bare Au(111), Mo atom (in Cl4Mo; bonded to 4 Cl, and to 2 Au of the surface) of the adsorbed product of the step MoCl5 → MoCl4* + Cl*, coverage 0.86 per nm² by RPBE ΔSCF on r2SCAN+rVV10 geometries (remark: not checked against measurements; the real surface's full reconstruction is left out; the product may have lower forms; about the mean of a spin-split line; less sure for a transition metal in a compound) => vacuum-referenced Mo 3d5/2 binding-energy shift from Mo bonded to 6 C in gas-phase molybdenum hexacarbonyl (using the adsorbate-free surface's work function) -1.27 eV
fluorinated (001) surface of monoclinic HfO<sub>2</sub> with a bridging F coverage of 7.6 nm⁻², Mo atom (in F5Mo; bonded to 5 F, and to O of the surface) of reacted MoF6 (split into F5Mo (on Hf and O) and F (on Hf)), adsorbed at a surface density of 0.95 × 10¹⁴ per cm² by PBEsol ΔSCF on r2SCAN+rVV10 geometries (remark: not checked against measurements; one of several forms of this termination; the surface is metastable, as it has a lower form; other products may be lower; less sure, as electrons probably drifted into a level that the hole pulls down; less sure for a transition metal in a compound) => Mo 3d5/2 CLS relative to Mo coordinated to 6 F in an isolated MoF<sub>6</sub> molecule -2.71 eV